Formula; Symmetry; System; Method; Remark; Result; measured
Rb2CdO2; Pbcn; -; r2SCAN with spin–orbit coupling; -; "spin-orbit-induced spin splitting in the valence band 0.00 meV; valence-band spin-splitting coefficient α 0.00 eV Å; conduction-band spin splitting 0.00 meV; spin-splitting coefficient α_CB 0.00 eV Å"; -
PtRhSnO6; P42nm; -; r²SCAN; -; "average QTAIM charge of Pt 1.76 e; average QTAIM charge of Rh 1.68 e; average QTAIM charge of Sn 2.62 e; average QTAIM charge of O -1.01 e"; -
Ta2CrB2; P4/mbm; -; r²SCAN; -; "N(E_F) including spin-orbit coupling 0.26 per eV per atom; cohesive energy including spin-orbit coupling 6.91 eV/atom"; -
MoZn6; Fm-3m; -; r²SCAN; -; "C_abs/V of a small sphere in water (400–700 nm) 8.0 μm²/μm³; C_abs/V of a small sphere in water (700–1350 nm) 4.2 μm²/μm³"; -
PaSe2I2; C2/m; -; r2SCAN+rVV10; -; occupied I 5p band center relative to the valence band maximum -3.29 eV; -
Ti3RhN; Pm-3m; -; r²SCAN; -; "reflectance (λ = 450 nm) 48 %; reflectance (λ = 550 nm) 53 %; reflectance (λ = 633 nm) 53 %; reflectance (λ = 650 nm) 54 %"; -
HfTa2Mn3; P4/mmm; -; r²SCAN; -; E_form -0.08 eV/atom; -
LiTl2MnBr5; Cmc2_1; -; r2SCAN+U+rVV10; -; m_e* 0.68 m_e; -
CaRh2In2; P4/mbm; -; r²SCAN; -; "real part of the relative permittivity at 633 nm -1.0; imaginary permittivity ε″ at 633 nm 14"; -
Sr2Fe(PO4)3; C2/c; -; r2SCAN+U; -; "largest sphere-integrated spin magnetisation 4.04 Bohr magnetons; ΔE (lowest non-altermagnetic order minus lowest altermagnetic order) -2.8 meV per magnetic atom"; -
Mn3Ni2; P4/mmm; -; r²SCAN; -; "C11 209 GPa; C12 85.9 GPa; C13 95.7 GPa; C33 175 GPa; C44 116 GPa; C66 103 GPa"; -
FePd4; I4/m; -; r²SCAN; -; "mean Bader atomic volume of iron 10.8 Å³; mean Bader atomic volume of palladium 15.4 Å³"; -
PdIrO4; I41md; -; r²SCAN; -; atomic volume 10.8 Å3/atom; -
Rh2FeIn; P4/mmm; -; r²SCAN; -; "Rh-site V_zz -1.28 ×10²¹ V/m²; electric field gradient asymmetry η at the rhodium nucleus 0.90; Fe-site V_zz 1.86 ×10²¹ V/m²; electric field gradient asymmetry η at the iron nucleus 0.00; In-site V_zz 2.32 ×10²¹ V/m²; electric field gradient asymmetry η at the indium nucleus 0.00"; -
CaGaSb; Pnma; -; r2SCAN+rVV10; -; VB1–VB2 splitting 0.00 eV; -
NaCl5; Cm; -; HSE06; -; theoretical band gap 3.15 eV; -
LaPd2Zn9; I41/amd; -; r²SCAN; -; "bare plasma frequency ω_pl 3.01 eV; Fermi velocity v_F (rms) 3.44 ×10⁵ m/s; electrical resistivity times electron MFP 20.9 ×10⁻¹⁶ Ω m²; smallest intraband plasma frequency 2.81 eV; maximum Drude plasma frequency 3.10 eV; ρ_0λ along the best axis 20.2 ×10⁻¹⁶ Ω m²"; -
Zr3NbN3; Cmcm; -; r²SCAN; -; "Zr 4d contribution to N(E_F) in states per eV per Zr atom 0.55; Nb 4d contribution to N(E_F) in states per eV per Nb atom 1.19; N 2p contribution to N(E_F) in states per eV per N atom 0.13"; -
C10H23NOZn; P-1; -; HSE06; -; theoretical band gap 5.31 eV; -
Pd2MnIn; Fm-3m; -; r²SCAN; -; "volume scaling exponent of the magnetic moment 0.25; hydrostatic bulk modulus 136 GPa"; -
SrMnTa2N4; Cmcm; -; r²SCAN; metallic, and in good metals electrons carry most of the heat; "bulk-to-shear modulus ratio 1.68; longitudinal sound velocity v_L 6.13 km s⁻¹; transverse sound velocity 3.53 km s⁻¹; average speed of sound 3.92 km s⁻¹; Debye temperature θ_D 511 K; lower limit of lattice thermal conductivity 1.4 W/(m·K)"; -
TlPbSbBr6; P-31c; -; r2SCAN+rVV10; -; "thallium 6s occupation number per atom 2.0; occupied Tl 6s band center relative to the valence band maximum -3.95 eV; thallium 6p occupation number per atom 0.8; lead 6s occupation number per atom 2.0; occupied Pb 6s band center relative to the valence band maximum -6.99 eV; lead 6p occupation number per atom 1.4"; -
LiZr2(PO4)3; P21/c; -; r2SCAN with spin–orbit coupling; -; "spin-orbit-induced spin splitting in the valence band 0.00 meV; valence-band spin-splitting coefficient α 0.00 eV Å; conduction-band spin splitting 0.00 meV; spin-splitting coefficient α_CB 0.00 eV Å"; -
Ni5Rh3; I-4m2; -; r²SCAN; -; magnetization M 0.94 μB per atom; -
HfNiIrPt; Pmmm; -; r²SCAN; -; "mean Bader atomic volume of hafnium 11.3 Å³; mean Bader atomic volume of nickel 11.5 Å³; mean Bader atomic volume of iridium 18.2 Å³; mean Bader atomic volume of platinum 18.2 Å³"; -
Al2VBr8; C2/m; -; r2SCAN+U+rVV10 shifted to the HSE06 gap; -; "n_b(589 nm) 1.81; real part of the refractive index at 589 nm with the electric field 39° off the a axis 1.86; n (λ = 589 nm, E at 36° to c) 1.87"; -
graftonite Fe3(PO4)2; P21/c; -; r2SCAN+U shifted to the HSE06 gap; -; "zero-frequency electronic refractive index 1.75; high-frequency dielectric constant ε_∞ 3.05; refractive index at a wavelength of 589 nm 1.77; double refraction at long wavelengths 0.011; optical birefringence at 589 nm 0.012; Abbe's number 48"; Fe3(PO4)2 (sarcopside, P21/c): refractive index = 1.73 (at 589 nm, greatest principal value, natural mineral)
Ti4Ru5Al; P4/mmm; -; r²SCAN; -; "d_NN(Ti–Ru) 2.60 Å; d_NN(Ru–Al) 2.63 Å"; -
Ba5Pd2Zn5; C2/m; -; r²SCAN; -; E_form -0.33 eV/atom; -
RuI3Cl; Cmcm; 99Ru Mössbauer spectrum; r2SCAN+rVV10; -; "δ_IS (Ru, rel. to Ru metal) -0.51 mm/s; electric quadrupole interaction parameter eQV_zz for ruthenium 0.56 mm/s; Ru-site V_zz 7.19 ×10²¹ V/m²; electric field gradient asymmetry η at the ruthenium nucleus 0.31"; -
C6H16Cl4N4Pt; P21/c; -; r2SCAN+rVV10; -; m_e* 12.00 m_e; -
GaTiF5; C2/c; -; r2SCAN+U; -; "electron effective mass m_n* (density of states) 17 m_e; N_C (300 K) 1.8e+21 per cm³; energy distance from the lowest conduction band to the next 0.05 eV; effective mass (holes) 1.6 m_e; density of states effective mass of holes 2.3 m_e; valence-band effective DOS at 300 K 8.7e+19 per cm³"; -